DFT results

Task: estimate the PBEsol result for ZnSiPSb (space group Cc, monoclinic) (remark: doubtful).
Answer: static dielectric constant 15.7

Task: estimate the PBE0 result for CaAl2C2 (space group P-3m1) (-3.6% biaxial strain in the (0001) plane).
Answer: calculated E_g (direct) 3.511 eV

Q: What does HSE06 give for YCoGa2 (space group Cmcm)?
A: The DOS near E_F (about ±0.2 eV) is 0.563 states/eV per atom.

Q: What does PBEsol give for Na2Bi2O2SSe (space group P4mm) (-1.5% uniaxial strain along [001])?
A: The strain energy is 0.943 meV/atom and the σ (uniaxial, tension positive) is -1.060 GPa.

Task: estimate the GFN1-xTB (tight binding) result for wurtzite Si₀.₅Ge₀.₅ (+3.6% shear strain between [11-20] and [0001]).
Answer: strain energy 2.766 meV/atom and tangential stress 1.062 GPa

Q: What does r2SCAN give for Pb₃BaO₄ (space group I4mm, tetragonal) (+1.5% uniaxial strain along [100])?
A: The average volume per atom is 21.3 Å³ per atom.

Task: estimate the LDA result for PtCu₂Ag (space group P-6m2, hexagonal).
Answer: heat of formation 0.01 eV/atom

Task: estimate the optB88-vdW result for K2S2O5 (space group P21/m) (-0.75% biaxial strain in the (001) plane).
Answer: calculated E_g (direct) 3.579 eV

Q: What does GAM give for AlAuNb (space group P-6m2, hexagonal) (on the lattice of HfAuAl) (remark: without LO-TO splitting)?
A: The highest optical phonon frequency at Γ is 322 cm-1.

Q: What does HSE06 give for FeK₂GeTe₄ (space group I-42m, tetragonal) (+0.5% uniaxial strain along [001])?
A: The calculated bandgap energy is 0.99 eV.

Q: What does PBEsol give for RhTlF₆ (space group R-3, rhombohedral) (remark: doubtful)?
A: The static dielectric constant is 11.1.

Task: estimate the HISS result for ordered Ba₀.₅Sr₁.₅MgSbAs (space group Cm, monoclinic).
Answer: average volume per atom 32.5 Å³ per atom

Task: estimate the HSE06 result for Ga4AlSb4As (space group Imm2) (remark: doubtful).
Answer: effective mass of electrons 0.15 m0

Q: What does PBEsol give for Mn₆Ta₃ZrHf₂ (space group Cmmm, orthorhombic)?
A: The average volume per atom is 14.5 Å³ per atom.

Task: estimate the PBEsol result for ordered Mo₀.₂₅W₀.₇₅N₂ (space group P-6m2, hexagonal).
Answer: polycrystalline transverse sound velocity 4.584 km/s and Debye temperature Θ_D from the average sound velocity 717.3 K

Q: What does r2SCAN give for CaSr₂Ra₃Se₃Te₃ (space group Cm, monoclinic)?
A: The average distance between Sr and its 6 nearest neighbours is 3.280 Å and the average distance between Ca and its 6 nearest neighbours is 3.206 Å.

Task: estimate the LDA result for BaCaPdO4 (space group P2/m) (remark: doubtful).
Answer: m_h* (harmonic average over directions) 1.421 m0

Task: estimate the rSCAN result for SnCdAsSb (space group R3m, rhombohedral) (+1.5% uniaxial strain along [0001]).
Answer: average volume per atom 32.0 Å³ per atom

Task: estimate the PET-OMat-S (machine-learned potential) result for Sr2BeAs2 (space group Cmc21).
Answer: average volume per atom 27.0 Å³ per atom

Task: estimate the HSE06 result for K2MgCdSb2 (space group P-4m2).
Answer: calculated bandgap energy 1.07 eV

Task: estimate the HISS+SOC result for Na₃H₂At (space group I4/mmm, tetragonal) (-2% biaxial strain in the (001) plane).
Answer: calculated bandgap energy 4.16 eV

Q: What does PBEsol give for Ti4MoIr3 (space group I4/mmm)?
A: The average volume per atom is 14.6 Å³ per atom.

Q: What does DD-r2SCANH+SOC give for rhombohedral WS₂?
A: The calculated bandgap energy is 1.46 eV.
Experimentally, WS2 (R3m) has an optical gap of 2.07 eV (3R).

Q: What does MACE-MPA-0 (machine-learned potential) give for AlSc₆N₇ (space group Immm, orthorhombic)?
A: The average volume per atom is 11.1 Å³ per atom.

Task: estimate the HSE06 result for Hg₂MgTe₃ (space group Imm2, orthorhombic).
Answer: lattice constant a 4.635 Å, unit-cell parameter b 13.85 Å, cell length c 6.506 Å, mass density 6.429 g/cm^3, ⟨d_NN⟩ 2.812 Å and d_min(Hg–first shell) 2.836 Å

Task: estimate the GAM result for AlCuMg (space group Cmcm, orthorhombic) (remark: doubtful: it relaxed to a cell whose proportions differ from the given one's by over 8%).
Answer: average volume per atom 16.0 Å³ per atom

Q: What does PBEsol give for In₂TlCsCl₄ (space group P2/m, monoclinic) (remark: doubtful)?
A: The m_h* (harmonic average over directions) is 1.218 m0.

Q: What does PET-OMAD-S (machine-learned potential) give for GaTlK₂Se₆ (space group Cm, monoclinic)?
A: The bulk modulus B is 17 GPa.

Q: What does rVV10 give for ordered BiSbSTe₁.₅Se₀.₅ (space group Cm, monoclinic)?
A: The average volume per atom is 31.1 Å³ per atom.

Task: estimate the PBEsol result for Ag₄CoFePd₆ (space group I4/mmm, tetragonal) (remark: not the ground state).
Answer: heat of formation -0.03 eV/atom

Q: What does PBEsol give for C15 Cr₂Zr?
A: The DOS near E_F (about ±0.2 eV) is 0.670 states/eV per atom, the polycrystalline shear modulus in the Voigt-Reuss-Hill approximation is 54.77 GPa, the Hill-averaged Young's modulus is 150.2 GPa, the elastic stiffness coefficient c11 is 264.5 GPa, the elastic stiffness coefficient c12 is 159.2 GPa and the elastic stiffness coefficient c44 is 56.23 GPa.

Task: estimate the r2SCAN result for Ni₂RhMgC (space group P4/mmm, tetragonal).
Answer: average volume per atom 11.6 Å³ per atom